Computed values

Task: estimate the r2SCAN result for KSnSb [P6_3mc] (temperature: 600, carriers: electrons, doping: 19).
Answer: AMSET electron mobility along the second-best axis at 600 K 123 cm2/V·s, ratio of POP to total scattering rate for electrons in the pristine crystal at T = 600 K 83 %, polar optical phonon scattering rate of electrons in the pure crystal at 600 K 52.3 per ps, AMSET-calculated mobility at 600 K for an electron concentration of 10¹⁹ cm⁻³ 79 cm2/V·s, electrical conductivity σ calculated with AMSET for 10¹⁹ cm⁻³ electron doping at 600 K 127 S/cm and peak n-type thermoelectric power factor S²σ at 600 K along the most favorable axis, from AMSET 53.9 μW/(cm K²)

Task: estimate the r2SCAN result for MoTe2 [R-3m] (temperature: 600, carriers: electrons, doping: 19).
Answer: AMSET electron mobility along the second-best axis at 600 K 109 cm2/V·s, ratio of POP to total scattering rate for electrons in the pristine crystal at T = 600 K 76 %, polar optical phonon scattering rate of electrons in the pure crystal at 600 K 15.5 per ps, AMSET-calculated mobility at 600 K for an electron concentration of 10¹⁹ cm⁻³ 58 cm2/V·s, electrical conductivity σ calculated with AMSET for 10¹⁹ cm⁻³ electron doping at 600 K 93 S/cm and peak n-type thermoelectric power factor S²σ at 600 K along the most favorable axis, from AMSET 80.6 μW/(cm K²)

Task: estimate the r2SCAN result for Sb2TeSe2 [Pnma] (temperature: 600, carriers: electrons, doping: 19).
Answer: AMSET electron mobility along the second-best axis at 600 K 14 cm2/V·s, ratio of POP to total scattering rate for electrons in the pristine crystal at T = 600 K 90 %, polar optical phonon scattering rate of electrons in the pure crystal at 600 K 202.3 per ps, AMSET-calculated mobility at 600 K for an electron concentration of 10¹⁹ cm⁻³ 14 cm2/V·s, electrical conductivity σ calculated with AMSET for 10¹⁹ cm⁻³ electron doping at 600 K 23 S/cm and peak n-type thermoelectric power factor S²σ at 600 K along the most favorable axis, from AMSET 20.8 μW/(cm K²)

Task: estimate the r2SCAN result for Na2AuSb [Cmcm] (temperature: 600, carriers: electrons, doping: 19).
Answer: AMSET electron mobility along the second-best axis at 600 K 28 cm2/V·s, ratio of POP to total scattering rate for electrons in the pristine crystal at T = 600 K 96 %, polar optical phonon scattering rate of electrons in the pure crystal at 600 K 80.1 per ps, AMSET-calculated mobility at 600 K for an electron concentration of 10¹⁹ cm⁻³ 74 cm2/V·s, electrical conductivity σ calculated with AMSET for 10¹⁹ cm⁻³ electron doping at 600 K 120 S/cm and peak n-type thermoelectric power factor S²σ at 600 K along the most favorable axis, from AMSET 43.9 μW/(cm K²)

Task: estimate the r2SCAN result for SnGeS2 [P21/c] (temperature: 600, carriers: electrons, doping: 19).
Answer: AMSET electron mobility along the second-best axis at 600 K 36 cm2/V·s, ratio of POP to total scattering rate for electrons in the pristine crystal at T = 600 K 92 %, polar optical phonon scattering rate of electrons in the pure crystal at 600 K 110.7 per ps, AMSET-calculated mobility at 600 K for an electron concentration of 10¹⁹ cm⁻³ 35 cm2/V·s, electrical conductivity σ calculated with AMSET for 10¹⁹ cm⁻³ electron doping at 600 K 57 S/cm and peak n-type thermoelectric power factor S²σ at 600 K along the most favorable axis, from AMSET 55.4 μW/(cm K²)

Task: estimate the r2SCAN result for CsKIn2Sb8 [P2] (temperature: 600, carriers: electrons, doping: 19).
Answer: AMSET electron mobility along the second-best axis at 600 K 15 cm2/V·s, ratio of POP to total scattering rate for electrons in the pristine crystal at T = 600 K 87 %, polar optical phonon scattering rate of electrons in the pure crystal at 600 K 100.1 per ps, AMSET-calculated mobility at 600 K for an electron concentration of 10¹⁹ cm⁻³ 15 cm2/V·s, electrical conductivity σ calculated with AMSET for 10¹⁹ cm⁻³ electron doping at 600 K 24 S/cm and deformation potential constant E_1 for electrons 1.7 eV